Computed values

When H at an interstitial site in amorphous In-Ga-Zn oxide (In:Ga:Zn = 2:2:1 at. ratio) (168-atom sample no. 8) is calculated with r2SCAN + transition-state theory (remark: a learned potential made the glass; not checked against measurements), the ratio of proton to deuteron diffusion coefficients at 100 °C is 2.7, the ratio of proton to deuteron diffusion coefficients at 200 °C is 1.9, the ratio of proton to deuteron diffusion coefficients at 300 °C is 1.6 and the ratio of proton to deuteron diffusion coefficients at 400 °C is 1.4. We ran r2SCAN+rVV10 on the reaction Et* + H* → C2H6 (ligand's removal by adsorbed hydrogen; following C2H6 → Et* + H*) on clean (111) surface of Ir (1.02 nm² cell) (remark: not checked against measurements) and found that its energy change of reaction, final state = separated products is 0.46 eV, its reaction energy to the adsorbed products, before desorption is 0.12 eV and its energy cost of desorbing the gaseous product from the surface is 0.35 eV. When gaseous GaMe3(NMe3)⁺ (doublet, cation of: trimethyl(trimethylamine)gallium) is calculated with ωB97X-D3(BJ), the length of the shortest bond between central Ga and ligand C is 1.949 Å, the longest center-to-ligand Ga–C distance is 2.423 Å, the internuclear separation R(Ga–N) is 2.065 Å, the narrowest C–Ga–C angle is 97 °, the maximum C–Ga–C valence angle is 137 ° and the min ∠C-Ga-N is 101 °. We ran LAK with a full core hole on r2SCAN geometries on an O atom (of a hydroxyl; neighbours In at 2.18 Å (which has 6 O), In at 2.19 Å (6 O); H at 0.981 Å; 0.98 Å from the defect) at interstitial H (charge +1; as a hydroxyl; nearest metals In at 2.7 Å, In at 2.7 Å, In at 2.7 Å, Ga at 3.0 Å and In at 3.3 Å) in amorphous In-Ga mixed oxide with a molar In-to-Ga ratio of 1:1 (remark: such values missed their lab check; a learned potential made the glass) and found that its O K-edge XANES onset shift (same atom, with defect minus without) is 1.77 eV and its O K-edge NEXAFS centroid shift referenced to the same atom without the defect is 1.08 eV. When the a fault with a vector of about [0.66 -0.34 0.19], which began as the Al-rich antiphase boundary on (1 1 1) with displacement vector 1/2[1 -1 1] in CsCl-type RhAl is calculated with DFT-PBEsol (remark: not checked against measurements; it slid to another displacement vector as it relaxed), the antiphase domain boundary energy at the elemental aluminum chemical potential is 0.208 J m-2. When Gd-substituted m-phase ZrO$_{2}$ (P21/c) with a Gd cation fraction of 6.25% and a compensating O-vacancy fraction of 1.56% (clamped to the polar phase's (001) plane at 0% biaxial strain, in its own lowest orientation, one quasi-random Zr30Gd2O63 cell) is calculated with r2SCAN+rVV10, the Born effective charge Z* of Gd (average) is 3.97 e, the Born effective charge Z* of Zr (average) is 5.27 e and the Born effective charge Z* of O (average) is -2.64 e. We ran B3LYP-D4/C-PCM with no outer waters on [Sc(HO$_{2}$)$_{2}$(H$_{2}$O)$_{4}$]⁺ dissolved in water (distorted dodecahedral, singlet, ligand bound by 2 O and 2 OH, protonated at coordinated O ×2; ligand, in any protonation state: peroxide) and found that its internuclear distance between the most positively charged H and the O bonded to it is 0.971 Å, its zero-point energy (ZPE) is 346.4 kJ mol⁻¹ and its CN_Sc is 8. We ran transition-state theory on rev-vdW-DF2//r2SCAN+rVV10 on the reaction PhSH → SPh* + H* (by S-H scission, opening one of the surface's Si-O bonds; PhSH = benzenethiol) on amorphous SiO2 with 4.1 OH per nm² (1.45 nm² cell, gas at 10 Pa) (remark: this method missed its lab check on sticking probabilities; one patch of a glass that a learned potential made; the slab has a lower form; with estimated vibrations) and found that its log10 of the forward rate constant from the adsorbed state (s⁻¹) at 250 °C is -2.6. When the Σ3 (112)[1-10] symmetric tilt grain boundary in L12 Al3Sc is calculated with DFT-PBEsol (remark: not checked against measurements; the cut leaves faces that lie above the crystal's plain ones), the W$_{sep}$ is 2.61 J m-2. We ran r2SCAN+rVV10 on atomic O adsorbed on bare NiAl(110) (coverage 1.08 per nm²) (remark: this method missed its lab check) and found that its adsorption energy (negative if bound) is -6.11 eV and its adsorption energy referenced to half a gas-phase O$_{2}$ molecule is -3.28 eV. When the gas-phase reaction WOF4(py) → WOF4 + pyridine (py: pyridine) is calculated with a collision-limit estimate on r2SCAN-D4//PBE0-D3(BJ) (remark: not checked against measurements), the log10(k∞,max/s⁻¹) at 200 °C is 6.3, the log10(k∞,max/s⁻¹) at 300 °C is 8.5 and the log10(k∞,max/s⁻¹) at 400 °C is 9.9. We ran ωB97M-V/SMD//B3LYP-D4 with no outer waters on aqueous [Mn(C2H4O7P2)(H2O)4]²⁻ (octahedral, sextet, ligand bound by 2 phosphoryl O, protonated at alcohol O; ligand, in any protonation state: 1-hydroxyethane-1,1-diphosphonate) and found that its IAO charge on Mn is 1.43 e, its intrinsic atomic orbital charge on the 1-hydroxyethane-1,1-diphosphonate ligand is -3.48 e, its mean IAO charge of the aqua ligands is 0.01 e, its net atomic charge of the most positive H from IAO population analysis is 0.429 e and its unpaired spin population on the Mn atom is 4.79.